DFT results

compound & method & remark & transition level ε(−/2−) measured from the VBM [eV] & transition level ε(−/2−) measured down from the CBM [eV] & Fermi-level position of the -1/-2 charge-state transition, with the vacuum level as zero [eV] \\
\hline
free-standing 1T-PtSe$_{2}$ monolayer with Ag at the Pt site & r2SCAN+rVV10 & depends on the cell's size; such values missed their lab check & 2.11 & -0.53 & -3.84 \\